Computed values

Calculations on KBaPaO₄ (space group P4/mmm) with DFT-HSE06 yield a calculated E_g^dir of 4.54 eV.
With r2SCAN+rVV10, we obtain for Sr₂N (space group R3̄m) a formation energy of -0.7 eV atom⁻¹.